Simulation summary

- TiCu2Al in Fm-3m, at 16 GPa: PET-OMAD-S (machine-learned potential) polycrystalline longitudinal sound velocity 6.524 km/s, shear sound speed (polycrystalline) 3.153 km/s, θD from elastic constants 461.0 K
- CaAlSiH in P3m1, (0001)-plane biaxial strain: -3%: PBEsol on HSE06 bands + SOC one-third of the trace of the hole mobility tensor at 300 K 291.3 cm² V⁻¹ s⁻¹, mean mobility of holes parallel to the strained plane at 300 K 327.1 cm² V⁻¹ s⁻¹, hole mobility perpendicular to the strained plane at 300 K 219.7 cm² V⁻¹ s⁻¹